First-principles data

Formula	Case	Functional	Remark	Result
[Hf(C6H5O3)(OH)(H2O)4]²⁺(aq)	pentagonal bipyramidal, singlet, ligand bound by 1 carbonyl O and 1 phenolic O; ligand, in any protonation state: maltolate	B3LYP-D4/C-PCM with no outer waters	-	O–H bond length for the most positively charged H 0.972 Å; vibrational ZPE 557.2 kJ/mol; coordination number of Hf 7
monoclinic zirconium(IV) oxide	Si–Al complex (Si_Zr–Al_Zr), charge 0, spin 1/2, about C1 symmetry, nucleus: Zr with 7 O at 2.04 to 2.36 Å, 2.16 Å from the atom with the most spin	r2SCAN on HSE06 geometries	a lower, rearranged state exists	quadrupole interaction constant eQV_zz/h for zirconium-91 28.8 MHz; local spin population from Voronoi analysis -0.005 electrons
decomposition of surface-bound CH3O to surface-bound HCHO and hydrogen adatom on Ir(100)	-	RPBE//rev-vdW-DF2	-	forward activation barrier from the adsorbed reactant 0.61 eV
beta-gallium sesquioxide	Br-for-O substitution, O site, CN = 3, incl. 2 Ga_oct, q = +1, N_def = 1×10^20 cm^-3, free-carrier scattering omitted	HSE06 (partly with r2SCAN force constants) + T-matrix and Boltzmann transport	the same calculation in r2SCAN missed its lab check on dopants that give free carriers	average inverse relaxation time for phonon-defect scattering at 1.5 THz (mass term only) 0.39 ns⁻¹; average inverse relaxation time for phonon-defect scattering at 2 THz (mass term only) 1.7 ns⁻¹; average inverse relaxation time for phonon-defect scattering at 3 THz (mass term only) 19 ns⁻¹; average inverse relaxation time for phonon-defect scattering at 4 THz (mass term only) 27 ns⁻¹; average inverse relaxation time for phonon-defect scattering at 6 THz (mass term only) 28 ns⁻¹